{"compound": "tetragonal ZrP2S8(101) surface", "space_group": "P-4n2", "system": "terminated by half a plane of S, with P beneath, from the bulk band edges", "method": "r2SCAN+rVV10", "IP [eV]": 6.3}
{"compound": "Ag2CuPS4", "space_group": "I-4", "system": "(112) surface, ending in S over Ag2CuP, from the bulk band edges", "method": "HSE06", "electron affinity χ [eV]": 4.3}
{"compound": "monoclinic BiCaO3(010) surface", "space_group": "P2_1/c", "system": "O-terminated, with O and CaO beneath", "method": "r²SCAN", "surface energy [J/m^2]": 0.8}
{"compound": "stannite Cu2HgSnSe4", "space_group": "I-42m", "system": "dilute C solute on Se's site", "method": "r²SCAN", "ΔH_soln (at solute saturation) [eV]": 3.61, "relaxation volume ΔV_rel [Å³ per solute atom]": -24.6}
{"compound": "orthorhombic BiPS4", "space_group": "Ibca", "system": "H interstitial (H(i)), at the chemical potential limit most favorable to the defect", "method": "r2SCAN+rVV10 with HSE06 band edges", "E_form at the VBM (q = +1) [eV]": -0.65, "E_form at the VBM (q = -1) [eV]": 3.46}
{"compound": "orthorhombic Pb3O4(010) surface", "space_group": "Pbam", "system": "terminated by Pb (out of PbO), with O (out of PbO) and O beneath, from the bulk band edges", "method": "HSE06", "electron affinity χ [eV]": 2.6}
{"compound": "tetragonal Cu3Ba2O4Cl2(001) surface", "space_group": "I4/mmm", "system": "terminated by half a plane of Cl, with Ba beneath", "method": "r²SCAN", "local magnetic moment of the topmost Cu atoms [μ_B]": 0.54}
{"compound": "tetragonal Ga2Ir3Mg(001) surface", "space_group": "P4/mmm", "system": "terminated by half a plane of Ir, with Ga beneath", "method": "r²SCAN", "vertical relaxation of surface iridium (negative towards the centre of the slab) [angstrom]": -0.23}